DFT results

Compound	Symmetry	System	Functional	Remark	Result
KNi₂Se₂	I4/mmm	pressure: 8 GPa	DFT-r2SCAN	-	density of states within about 0.2 eV of the Fermi energy 0.938 states/eV per atom; orientationally averaged unscreened plasma frequency 3.592 eV; ab-plane unscreened plasma frequency 3.949 eV; c-axis Drude plasma frequency 2.743 eV; bulk resistivity × MFP, directional mean 12.49 10⁻¹⁶ Ω m²; resistivity–mean free path product in the basal plane 9.834 10⁻¹⁶ Ω m²
Ca₂MgSi₃	R-3m	-	DFT-r2SCAN	-	density of states within about 0.2 eV of the Fermi energy 0.276 states/eV per atom; orientationally averaged unscreened plasma frequency 5.069 eV; ab-plane unscreened plasma frequency 5.977 eV; c-axis Drude plasma frequency 2.370 eV; bulk resistivity × MFP, directional mean 18.50 10⁻¹⁶ Ω m²; resistivity–mean free path product in the basal plane 13.65 10⁻¹⁶ Ω m²
Pd₄Zn₂InSn	P4/mmm	-	DFT-HSE06	-	density of states within about 0.2 eV of the Fermi energy 0.263 states/eV per atom
SrSn₂	P-3m1	-	LDA (VWN)	-	density of states within about 0.2 eV of the Fermi energy 0.113 states/eV per atom
In₃As₂	R-3m	fixed Sc₃As₂ cell	DFT-r2SCAN	-	density of states within about 0.2 eV of the Fermi energy 0.364 states/eV per atom
La4AsTe3	Cmmm	-	DFT-r2SCAN	-	density of states within about 0.2 eV of the Fermi energy 0.497 states/eV per atom
InGaSbP	P4/nmm	-	GAM	doubtful	density of states within about 0.2 eV of the Fermi energy 0.424 states/eV per atom
dinickel boride	I4/mcm	pressure: 1.5 GPa	DFT (LDA)	-	density of states within about 0.2 eV of the Fermi energy 0.604 states/eV per atom